Calculated properties

germanium(IV) selenide (GeSe2) [Fdd2] was studied in r2SCAN+rVV10, where its ρ equals 4.38 g cm⁻³, its decomposition energy ΔEd (compound minus competing phases) equals 11 meV/atom and its crystal binding energy relative to isolated atoms equals 3.44 eV per atom. Measurements on GeSe2 (amorphous) find a density of 4.22 g/cm³. Measurements on GeSe2 (phase not stated) find a cohesive energy of 3.14 eV per atom (heats of formation).
diindium trisulfide (In2S3) [R-3m] was studied in DFT-r2SCAN, where its ρ equals 4.62 g cm⁻³, its decomposition energy ΔEd (compound minus competing phases) equals 41 meV/atom and its crystal binding energy relative to isolated atoms equals 3.46 eV per atom. Measurements on In2S3 (I41/amd) find a density of 4.63 g/cm³ and a cohesive energy of 3.45 eV per atom (heats of formation).
CaC6 [P63/mmc] was studied in DFT-r2SCAN, where its ρ equals 2.58 g cm⁻³, its decomposition energy ΔEd (compound minus competing phases) equals 35 meV/atom, its crystal binding energy relative to isolated atoms equals 6.89 eV per atom and its density of states at the Fermi level equals 0.21 per eV per atom.
Within DFT-PBEsol, Pd4H3 [Cmmm] is found to have a ρ of 10.90 g cm⁻³, a decomposition energy ΔEd (compound minus competing phases) of 2 meV/atom and a density of states at the Fermi level of 0.27 per eV per atom.
Na3Li3As2 [Cmce] was studied in DFT-r2SCAN, where its ρ equals 2.46 g cm⁻³ and its crystal binding energy relative to isolated atoms equals 2.38 eV per atom.
Within r2SCAN+rVV10, ZnTaWN3 [R3m] is found to have a ρ of 12.39 g cm⁻³, a decomposition energy ΔEd (compound minus competing phases) of 29 meV/atom, a crystal binding energy relative to isolated atoms of 6.23 eV per atom and a density of states at the Fermi level of 0.03 per eV per atom.
Within rev-vdW-DF2, Bi3Ca2Ba [P-62m] is found to have a ρ of 6.19 g cm⁻³, a decomposition energy ΔEd (compound minus competing phases) of 62 meV/atom and a density of states at the Fermi level of 0.33 per eV per atom.
RhIrSb2Se2 [P21] was studied in DFT-r2SCAN, where its ρ equals 9.58 g cm⁻³, its decomposition energy ΔEd (compound minus competing phases) equals 1 meV/atom and its crystal binding energy relative to isolated atoms equals 4.38 eV per atom.
Within DFT-r2SCAN, RuRb2As2 [Ibam] is found to have a ρ of 4.39 g cm⁻³, a decomposition energy ΔEd (compound minus competing phases) of 79 meV/atom, a crystal binding energy relative to isolated atoms of 3.13 eV per atom and a density of states at the Fermi level of 0.37 per eV per atom.
Within DFT (LDA), MoKO2F [P3121] is found to have a ρ of 5.00 g cm⁻³, a decomposition energy ΔEd (compound minus competing phases) of 98 meV/atom and a density of states at the Fermi level of 0.43 per eV per atom.
Ir2NbB2 [Imm2] was studied in DFT-r2SCAN, where its ρ equals 14.31 g cm⁻³, its decomposition energy ΔEd (compound minus competing phases) equals 81 meV/atom, its crystal binding energy relative to isolated atoms equals 7.12 eV per atom and its density of states at the Fermi level equals 0.29 per eV per atom.
CdZnSe2 [P3m1] was studied in DFT-r2SCAN, where its ρ equals 5.42 g cm⁻³, its decomposition energy ΔEd (compound minus competing phases) equals 30 meV/atom and its crystal binding energy relative to isolated atoms equals 2.68 eV per atom.